At the DFT-HSE06 level, LaGdCl6 in #146 shows a calculated energy gap of 6.13 eV.
At the DFT-HSE06 level, Cs2MgBeAs2 in #72 shows a calculated energy gap of 1.52 eV.
At the DFT-r2SCAN level, interstitial H in Ir9Zn5GaSi3 in Amm2 shows a binding energy for single-H insertion of -0.81 eV, a change in cell volume induced by one extra hydrogen atom of 5.2 Å³ and a M_tot(host cell + one H atom) − M_tot(host cell) of 0.00 μB.
According to DD-RSH-CAM, NaAlO2 in Pnma has a calculated Eg^dir − Eg (DD-RSH-CAM) of 0.00 eV.
At the DFT-r2SCAN level, V_Zn^0 in ZnGa3ON3 in #1 shows a change in net magnetic moment per vacancy of 0.00 μB.
At the DFT-r2SCAN level, Zn3Ga2N4 in #194 shows a calculated minimum vertical gap between the valence and conduction bands of 0.28 eV.
At the r²SCAN+U level, K3Mo4O12 in R-3 shows a Wulff-averaged surface energy of 0.31 J m-2, a Wulff area ratio A_{hkl}/A_total for the dominant form of 78 % and a Wulff shape flatness of 1.
At the DFT-r2SCAN level, the (110) surface of Ba4Ga8Ge15 in I-42m (remark: may be polar) shows a surface energy γ of 0.91 J m-2.